At the PET-OMat-S (machine-learned potential) level, Y₃AgO (P4/mbm) shows a polycrystalline shear modulus in the Voigt-Reuss-Hill approximation of 33.65 GPa, a Young's modulus (Voigt–Reuss–Hill average) of 88.04 GPa, an elastic stiffness constant C11 of 133.1 GPa, an elastic stiffness constant C12 of 44.89 GPa, an elastic stiffness constant C13 of 55.63 GPa and an elastic stiffness constant C33 of 110.9 GPa.
At the HSE06 level, Sr₂AgAuBi₂ (P4̄m2) shows a bulk modulus B of 44 GPa.
At the r2SCAN level, WCl₃ (Pm3̄m) shows an atomic volume of 26.9 Å3/atom.
At the r2SCAN level, Mn2IrRh2PtAl2 (P-4m2) (P-4m2 order with 33% unlike pairs) shows a net spin moment of 1.15 μB/atom.